{"formula": "rock-salt calcia", "case": "Li in an interstitial position", "xc": "r2SCAN with HSE06 band edges", "transition level above valence band (+1/0) [eV]": 5.27, "transition level below conduction band (+1/0) [eV]": 0.04}
{"formula": "Ge(TeO3)2", "sg": "P21/c", "case": "interstitial Te, in the growth that favours it most", "xc": "r2SCAN with HSE06 band edges", "remark": "further charges may be stable", "formation energy with Fermi level at valence band top (charge -2) [eV]": 12.46}
{"formula": "(001)-oriented OsCuSr2O6 surface", "sg": "#87", "case": "terminated by CuOsO4 over O and, on the other side, terminated by O over 2 Sr", "xc": "DFT-r2SCAN", "mean surface energy [J/m²]": 1.03, "mean tensile surface stress averaged over directions [N/m]": 1.3}
{"formula": "hafnium zirconate", "sg": "#7", "case": "vacancy–H complex (V_Zr–H_i), ordered alloy structure", "xc": "DFT-r2SCAN", "remark": "v_Zr–H_i(-5) may not be converged; v_Zr can rearrange into a lower defect", "binding energy (positive if they attract) (v_Zr(-4) + H_i(-1) → v_Zr–H_i(-5)) [eV]": 0.15}
{"formula": "(10-12)-oriented ZnCdSeS surface", "sg": "#156", "case": "terminated by a half-occupied layer of S over Cd, from the bulk band edges", "xc": "DFT-r2SCAN", "ionization energy [eV]": 6.77}
{"formula": "rock-salt hafnium monocarbide", "xc": "DFT-r2SCAN", "states at Fermi level with spin-orbit coupling [per eV per atom]": 0.12, "cohesive energy with spin-orbit coupling [eV/atom]": 7.91, "experimental value": "cohesive energy 380 kcal/mol, or 8.24 eV per atom"}
{"formula": "CsCu2Sc3Te6", "sg": "C2/m", "case": "(710) surface, ending in CuTe over CsSc3Te4", "xc": "r2SCAN+rVV10", "outer atoms move out from slab middle (Cu) [Å]": -0.58, "outer atoms move out from slab middle (Te) [Å]": 0.06}
{"formula": "zinc-blende gallium(III) arsenide", "sg": "#216", "case": "Mg–Se complex (Mg_Ga–Se_As)", "xc": "DFT-r2SCAN", "lowest energy found relative to the nearest pair (charge 0, 4.7 Å apart) [eV]": 0.44}
{"formula": "α-quartz GeO2", "sg": "P3121", "case": "N on O's site next to N on O's site", "xc": "PBE0", "transition level above valence band (+1/0) [eV]": 3.53, "transition level above valence band (0/-2) [eV]": 4.76}
{"formula": "ZnZr3N", "sg": "#63", "case": "interchange of one Zn atom and one Zr atom, charge: 0", "xc": "DFT-r2SCAN", "energy to exchange two nearby atoms [eV]": 3.36}
{"formula": "PdLi2O2", "sg": "#71", "case": "Li self-interstitial", "xc": "r2SCAN with HSE06 band edges", "remark": "further charges may be stable", "zero phonon line (hole capture at charge 0) [eV]": 2.16, "relaxation energy (hole capture at charge 0) [eV]": 0.81, "mean phonon energy (hole capture at charge 0) [meV]": 63, "lower bound on the Huang Rhys factor (hole capture at charge 0)": 12.9, "classical barrier to nonradiative capture (hole capture at charge 0) [eV]": 0.57, "emission peak if radiative (hole capture at charge 0) [eV]": 1.35}
{"formula": "smirnite (Bi2O5Te)", "case": "Sn at the Bi position, multiplicity 4, Wyckoff letter c, fractional position 0.38, 0.25, 0.48", "xc": "DFT-HSE06", "transition level above valence band (+1/-1) [eV]": 2.25, "transition level below conduction band (+1/-1) [eV]": 0.89}
{"formula": "anhydrous calcium tartrate", "sg": "#15", "case": "F at the O position, 8f site at (0.1, 0.46, 0.8)", "xc": "r2SCAN+rVV10 with HSE06 band edges", "transition level above valence band (+1/-1) [eV]": 2.63, "transition level below conduction band (+1/-1) [eV]": 3.68}
{"formula": "Ti2NbSi6", "sg": "C222", "case": "(110) surface, ending in half a plane of Ti over 2 Si", "xc": "DFT-r2SCAN", "work function [eV]": 3.85}
{"formula": "2H-aluminium nitride", "case": "B–Ga complex (B_Al–Ga_Al)", "xc": "DFT-r2SCAN", "transition level above valence band (+1/0) [eV]": 0.05}
{"formula": "NpSeI", "sg": "Pmmn", "xc": "r2SCAN+rVV10", "theoretical layer band gap [eV]": 1.33, "theoretical layer least direct gap [eV]": 1.50, "theoretical layer band gap with spin-orbit coupling [eV]": 1.06}
{"formula": "Ba2YAlSe5", "sg": "P-1", "case": "Si on Al's site", "xc": "DFT-HSE06", "transition level above valence band (+1/0) [eV]": 2.48, "transition level below conduction band (+1/0) [eV]": 0.05}
{"formula": "chalcopyrite cadmium germanium diarsenide", "case": "In at the Cd position", "xc": "r2SCAN+rVV10 with HSE06 band edges", "transition level above valence band (+1/0) [eV]": 0.52, "transition level below conduction band (+1/0) [eV]": 0.00}
{"formula": "(011)-oriented ZnPd2CaSr surface", "sg": "#44", "case": "terminated by Zn over Pd and Ca", "xc": "DFT-r2SCAN", "work function [eV]": 3.59}
{"formula": "La1.792Y0.208O3", "sg": "#206", "case": "randomly mixed alloy", "xc": "DFT-r2SCAN", "volume [Å³ per atom]": 18.0}
{"formula": "(101)-oriented Ga5Mn2Sc surface", "sg": "#139", "case": "terminated by a half-occupied layer of Ga over Ga and Mn", "xc": "DFT-r2SCAN", "tensile surface stress averaged over directions [N/m]": 1.2}
{"formula": "(100)-oriented WNbBa2N5 surface", "sg": "#36", "case": "terminated by WNbBa2N5 over WNbBa2N5, from the bulk band edges", "xc": "DFT-HSE06", "ionization energy [eV]": 4.61}
{"formula": "cubic zinc(II) selenide", "case": "N–vacancy complex (N_Se–V_Zn)", "xc": "DFT-HSE06", "remark": "the host may rearrange around N_Se–v_Zn(+1); N_Se–v_Zn can rearrange into a lower defect", "transition level above valence band (+1/-2) [eV]": 0.71, "transition level below conduction band (+1/-2) [eV]": 1.70}
{"formula": "(110)-oriented iron(II) metasilicate surface", "sg": "#15", "case": "terminated by O over Fe", "xc": "r2SCAN+U", "tensile surface stress averaged over directions [N/m]": 1.6}
{"formula": "(10-14)-oriented ZrNb3P6O24 surface", "sg": "#146", "case": "terminated by Nb2O4 over O, from the bulk band edges", "xc": "DFT-r2SCAN", "electron affinity [eV]": 5.14}
{"formula": "wurtzite gallium(III) nitride", "case": "interstitial Cl diffusion, +1 charge state", "xc": "RPA+ on HSE06's orbitals", "remark": "this method missed its lab check", "migration barrier (in all three dimensions) [eV]": 1.15}
{"formula": "barium molybdate(VI)", "sg": "#12", "case": "(010) slab, terminated by 2 O (out of MoO2) over Mo (out of MoO2) and Ba", "xc": "DFT-r2SCAN", "filled surface states above valence top [eV]": 0.29, "tensile surface stress averaged over directions [N/m]": 0.3}
{"formula": "brookite (titania)", "case": "Cl at the O position, growth environment most conducive to this defect, lattice site 8c (0.18, 0.51, 0.35)", "xc": "r2SCAN with HSE06 band edges", "remark": "further charges may be stable", "formation energy with Fermi level at valence band top (charge +1) [eV]": -1.58}
{"formula": "(110)-oriented LiSiB6 surface", "sg": "#64", "case": "terminated by B over B and LiSiB4, from the bulk band edges", "xc": "DFT-r2SCAN", "electron affinity [eV]": 2.93}
{"formula": "A15 NiV3", "case": "dilute limit of Si doping", "xc": "DFT-r2SCAN", "remark": "it replaces Ni; with a chemical potential of -0.68 eV for the replaced atom", "heat of solution from its element [eV]": -2.05}
{"formula": "AgGaGeSe4", "sg": "I-4", "case": "(110) surface, ending in half a plane of Se over Ge, from the bulk band edges", "xc": "DFT-HSE06", "ionization energy [eV]": 6.34}
{"formula": "ilmenite CdSnO3", "sg": "R-3", "case": "(0001) surface, ending in Cd over 3 O, from the bulk band edges", "xc": "DFT-r2SCAN", "electron affinity [eV]": 4.61}